Calculated properties

SiO$_2$(101) surface (α-cristobalite) bearing 4.9 OH/nm² as single silanols, reaction Ga-O-H* + HfCl4 → Ga-O-HfCl3* + HCl (next cycle's ligand exchange; following O-H* + GaMe3 → O-GaMe2* + CH4 and then O-GaMe2* + H2O → O-GaMe(OH)* + CH4 and then O-GaMe(OH)* + H2O → O-Ga(OH)2* + CH4; the grafted Ga is bonded to one O and one OH of the surface), 1.63 nm² surface cell | ωB97M-V//r2SCAN+rVV10 (remark: r2SCAN+rVV10 missed its lab check on barriers) | activation barrier (from the adsorbed state) 1.04 eV | transition-state energy (relative to the separated reactants) -0.80 eV | reverse barrier (from the adsorbed products) 0.04 eV | overall barrier (largest rise from any state to a later one, desorption included) 1.34 eV
aqueous oxidation of the Si-Si bond of SiH2(SiH3)-SiH3 (a cluster model of silicon) by H2O2 with H3O⁺, 3 additional explicit water molecules, 1 M preassociated etchant, single-step oxidation | ωB97M-V/SMD//B3LYP-D4 (remark: this method missed its lab check) | electronic energy of the reactant complex relative to the separated reactants -20.2 kJ/mol | electronic energy of the product complex relative to the separated reactants -527.5 kJ/mol
ZB AlN containing 33.3% zinc and 16.7% vanadium (cation basis), zero external stress, random alloy modelled by one Al$_{24}$Zn$_{16}$V$_8$N$_{48}$ SQS | LDA (remark: not checked against measurements) | energy relative to the wurtzite phase 6.3 meV per formula unit
hydrogen-passivated germanium (110) surface outside the reaction site, reaction GaCl3(g) → GaCl2* + Cl* (dissociative adsorption) at two bonded surface atoms (bare Ge and bare Ge), 1.36 nm² surface cell | RPBE//r2SCAN+rVV10 (remark: not checked against measurements) | reaction energy (from the separated reactants to the product) -0.94 eV
Al$_3$Sc (space group Pm-3m), L12 structure, in shear on (111) along [11-2], other stresses relaxed | RPBE | true shear stress (at 1.4% shear strain) 0.98 GPa | true shear stress (at 3.5% shear strain) 2.36 GPa | true shear stress (at 7% shear strain) 4.21 GPa | true shear stress (at 10.5% shear strain) 5.19 GPa | true shear stress (at 12.2% shear strain) 5.27 GPa | true shear stress (at 14% shear strain) 5.35 GPa
non-crystalline In–Ga–Zn oxide with [In]:[Ga]:[Zn] = 4:1:1, O atom (neighbours Zn at 1.92 Å (which has 4 O), In at 2.16 Å (6 O), In at 2.17 Å (6 O), In at 2.24 Å (5 O)), sample 4, generated by quenching, no defect introduced, smeared by 1 eV, energy axis anchored to the peak position measured for ZnO | LAK with a full core hole on r2SCAN geometries (remark: such values missed their lab check; a learned potential made the glass) | onset of the O K-edge absorption (where the cross-section reaches 0.25 Mb) 532.13 eV | centroid of the O K-edge absorption (over 528 to 548 eV) 538.13 eV | peak energy of the O K-edge absorption (1st of 3 peaks) 533.6 eV | peak energy of the O K-edge absorption (2nd of 3 peaks) 536.5 eV | peak energy of the O K-edge absorption (3rd of 3 peaks) 538.2 eV
silicon (100)-(2×1) with a single hydrogen on each dimer atom, etch step (*Ge)2(*GeH)SiF + HF(g) → (*Ge)2SiF2 + *GeH2 (HF breaking the Si-Ge dimer bond; Ge in place of three of the site's Si neighbours), 1.18 nm² surface cell | transition-state theory on ωB97M-V//r2SCAN+rVV10 (remark: r2SCAN+rVV10 missed its lab check on barriers) | log10 of the rate of crossing the barrier in s⁻¹ (from the gas at 1 Torr, per free site, 25 °C) -16.0 | log10 of the rate of crossing the barrier in s⁻¹ (from the gas at 1 Torr, per free site, 250 °C) -7.7 | log10 of the rate of crossing the barrier in s⁻¹ (from the gas at 1 Torr, per free site, 600 °C) -3.3 | log10 of the rate constant of crossing the barrier in s⁻¹ (from the adsorbed state, 25 °C) -11.0 | log10 of the rate constant of crossing the barrier in s⁻¹ (from the adsorbed state, 250 °C) -1.0 | log10 of the rate constant of crossing the barrier in s⁻¹ (from the adsorbed state, 600 °C) 4.3
a-InGaZnO$_4$, Zn atom (neighbours O at 1.94, 1.96 and 2.08 Å; H at 1.58 Å; nearest metal Zn at 3.02 Å; 1.58 Å from the defect) at interstitial H (charge -1; as H on metal; nearest metals Zn at 1.6 Å, Zn at 1.7 Å, Zn at 3.0 Å, Ga at 3.1 Å and Zn at 3.2 Å) | r2SCAN (remark: such values missed their lab check; a learned potential made the glass; usually not the lowest form at this charge) | quadrupole coupling C_Q of ⁶⁷Zn -19.5 MHz | field-gradient asymmetry η 0.62
Al (space group Fm-3m), N trapped at a vacancy, vacancies in equilibrium, under 1 bar of N2, if no compound forms | PBEsol on rescaled r2SCAN geometries (remark: not checked against measurements; a site further from the vacancy may bind it more; beyond the dilute limit, so only a formal value) | log10 of the solubility in N atoms per host atom (100 °C) -1.9
gaseous FeS2⁻, sextet, anion of: iron disulfide | B2GP-PLYP-D3(BJ)//ωB97X-D3(BJ) (remark: the quartet is spin-contaminated, so the true gap may differ much) | electronic energy of the quartet relative to the sextet 0.61 eV
single Ru adatom on Cu(111) with 0.25 ML Bi substituted into the top layer | r2SCAN+rVV10 (remark: this method missed its lab check on metal adatoms; functionals disagree on its spin; the added element's arrangement is assumed; one such structure, met by chance) | adsorption energy from the free atom, once it has entered or rearranged the surface -5.538 eV
NiSi2 (space group Fm-3m), free-standing 1.02 nm diameter [110] nanowire, 24 atoms per repeat, as Ni8Si16, 300 K, current along the wire | r2SCAN (remark: not checked against measurements) | ballistic conductance 5.83 G₀ | ballistic conductance per cross-sectional area 0.551 ×10¹⁵ S/m² | ratio to the bulk's ballistic conductance per area 0.999 | ratio to the bulk's conductivity (at the same constant relaxation time) 1.00
shorted capacitor of polar (Pca21) Hf0.5Zr0.5O2 (001) on W(110) and under Mo(110), 8 cation planes thick, ordered alloy, bcc W and bcc Mo strained to fit the film, abrupt single-domain model, polarization counted from cubic fluorite, polarized toward the top interface, at the interface that the polarization points away from | r2SCAN+rVV10 (remark: not checked against measurements) | distance from the film's outermost cations to the electrode's first plane 2.79 Å | buckling of the electrode's first plane 0.23 Å | Bader charge of the nearer half of the electrode 3.16 e/nm² | mean Bader charge of the film's outermost O -1.26 e | greatest height of the film's O beyond its outermost cations 1.47 Å
β-Si3N4(0001) with 6.0 OH and 6.0 NH per nm², ethanol adsorbed, 1.50 nm² cell | transition-state theory on ωB97M-V//r2SCAN+rVV10 (remark: not checked against measurements; the slab has a lower form) | Arrhenius activation energy of molecular desorption (250 °C) 0.65 eV | log10 of the rate constant of molecular desorption in s⁻¹ (150 °C) 8.9 | log10 of the rate constant of molecular desorption in s⁻¹ (250 °C) 10.4 | log10 of the rate constant of molecular desorption in s⁻¹ (350 °C) 11.4 | log10 of the rate constant of molecular desorption in s⁻¹ (450 °C) 12.1
Mo(C$_6$H$_6$)(NH$_3$)* → Mo(NH$_3$)* + C$_6$H$_6$* on the Mo/N-terminated β-Mo$_2$N(001) surface | RPBE//rev-vdW-DF2 (remark: close to its periodic image, so may depend on the cell's size) | activation barrier from the adsorbed reactant 0.58 eV
amorphous HfO2 between TiN(001) electrodes with 5.2 more O per nm², added N atom (bonded to 1 Ti at 1.74 Å and 2 Hf at 2.14 to 2.75 Å; 2.1 Å into the amorphous HfO2 from the electrode's outer plane) at N on O's site (2.1 Å into the amorphous HfO2 from the electrode's outer plane) in a stack | r2SCAN (remark: one small model of the interface; the stack has a lower, rebuilt form) | Bader charge of N (ground state) -1.41 e | gain of electrons on the atom with a core hole (in the bands within about 1 eV of the Fermi level) 0.00